Simulation summary

| Crystal | Space group | Case | Method | Remark | ³¹P isotropic hyperfine interaction a_iso [MHz] | Dipolar ³¹P hyperfine coupling T (A∥ = A_iso + 2T) [MHz] |
|---|---|---|---|---|---|---|
| zinc-blende GaP | F-43m | vacancy of Ga, charge -1, spin 1, about C3v symmetry, nucleus: P with 4 Ga at 2.36 to 2.39 Å, 3.91 Å from the atom with the most spin, mean of 6 alike | DD-PBE0 on HSE06 geometries | the isotropic part lacks core polarization | 13.8 | 8.35 |
| α-quartz SiO2 | P3221 | interstitial hydrogen atom neighboring substitutional phosphorus on the silicon site, charge +1, spin 1/2, about C1 symmetry, nucleus: P with 3 O at 1.51 to 1.55 Å, part of the defect and with the most spin | HSE06 | this charge is never the stable one; the isotropic part lacks core polarization | 2598 | 187 |
| zinc-blende InP | F-43m | missing phosphorus atom, charge +2, spin 1/2, about C3v symmetry, nucleus: P with 4 In at 2.51 to 2.59 Å, 5.05 Å from the atom with the most spin, mean of 3 alike | r²SCAN on HSE06 geometries | this charge is never the stable one; the isotropic part lacks core polarization | 6.57 | 5.99 |
| beta-Si3N4 | - | substitutional phosphorus on the silicon site neighboring substitutional boron on the silicon site, charge -1, spin 1/2, about C1 symmetry, nucleus: P with 4 N at 1.67 to 1.79 Å, part of the defect and with the most spin | HSE06 | this charge is never the stable one; the isotropic part lacks core polarization | 778 | 112 |
| 4H-SiC | P63mc | substitutional phosphorus on the silicon site neighboring substitutional fluorine on the carbon site, 4H polytype, charge +1, spin 1/2, on the hexagonal site of Si and the quasi-cubic site of C, about C1 symmetry, nucleus: P with 3 C at 1.84 to 1.87 Å, part of the defect, 3.23 Å from the atom with the most spin | r²SCAN on HSE06 geometries | the isotropic part lacks core polarization | 609 | 32.2 |